Computed values

| Compound | Case | Theory | Remark | Result |
|---|---|---|---|---|
| Mo(110) surface with a 1/2 ML (2×1) oxygen overlayer in threefold sites | C atom (bonded to H, O and C, and to Mo of the surface) of intact adsorbed benzaldehyde, coverage = 0.89/nm2 | PBEsol ΔSCF on r2SCAN+rVV10 geometries | its lab check passed, but had no case like this | EB(C 1s) (EF = 0, calibrated to one experimental line) 284.38 eV |
| (101)-oriented α-cristobalite SiO2 with a single-silanol surface concentration of 4.9 × 10¹⁴ cm⁻² | C atom (in C12H34HfN4; bonded to 3 H and N; C-N 1.48 Å; one of 3 alike) of reacted Hf(NEtMe)4 (turned into C12H34HfN4 (with H2 from the slab, on O)), coverage = 0.61/nm2 | r2SCAN ΔSCF on r2SCAN+rVV10 geometries | its lab check passed, but had no case like this; other products may be lower | binding energy Eb of the carbon 1s level with respect to the vacuum level of the surface without adsorbates (calibrated to one measured line) 291.43 eV |
| clean Ir(111) | C atom (in C2H5; bonded to 3 H and C) of reacted ZnEt2 (split into C2H5Zn (on Ir) and C2H5 (on Ir)), coverage = 0.98/nm2 | RPBE ΔSCF on r2SCAN+rVV10 geometries | its lab check passed, but had no case like this; other products may be lower | EB(C 1s) (EF = 0, calibrated to one experimental line) 283.53 eV |
| hydroxylated (0001) surface of α-Al2O3 with a bridging OH density of 15.3 nm⁻² | C atom (in C12H30HfN3; bonded to 2 H, N and C; one of 6 alike) of the adsorbed product of the step O-H* + Hf(NEt2)4 → O-Hf(NEt2)3* + HNEt2, coverage = 0.73/nm2 | r2SCAN ΔSCF on r2SCAN+rVV10 geometries | its lab check passed, but had no case like this; the product may have lower forms | binding energy Eb of the carbon 1s level with respect to the vacuum level of the surface without adsorbates (calibrated to one measured line) 289.17 eV |